Within LAK on r²SCAN geometries, an O atom (bonded to 3 In and 1 Zn; to 3 In and 2 Zn without the defect; 3.16 Å from the defect) at an O vacancy (charge 0; the missing O was bonded to 2 In and 2 Zn; nearest metals In at 1.4 Å, Zn at 2.0 Å, Zn at 2.0 Å, Zn at 3.3 Å and Ga at 3.3 Å) in amorphous InGaZnO4 generated with a cooling rate of 270 K/ps (remark: such values missed their lab check; a learned potential made the glass; the structure isn't a minimum in HSE06; includes a lasting rearrangement of the glass) is found to have a quadrupole coupling C_Q of ¹⁷O of -1.67 MHz.

the reaction Ta(CO)* → Ta* + CO* on N-terminated ε-TaN(10-11) was studied in r²SCAN+rVV10//rev-vdW-DF2 (remark: the same calculation in rev-vdW-DF2 missed its lab check), where its activation barrier from the adsorbed reactant equals 1.36 eV.

Within transition-state theory on RPBE with r²SCAN+rVV10's prefactor, Ag/Mo(110), single adatom at a close-packed step (remark: the same calculation in r2SCAN+rVV10 missed its lab check on barriers) is found to have a rate per path of hopping along the step's foot (25 °C) of 1.7e+09 s⁻¹, a rate per path of hopping along the step's foot (100 °C) of 6.3e+09 s⁻¹ and a rate per path of hopping along the step's foot (250 °C) of 2.9e+10 s⁻¹.

the gas-phase dissociative ionization e⁻ + MoO2EtCl → MoO2Et⁺ + Cl + 2 e⁻ was studied in B2GP-PLYP-D3(BJ)//ωB97X-D3(BJ) (remark: not checked against measurements), where its thermochemical threshold energy at 0 K equals 12.45 eV.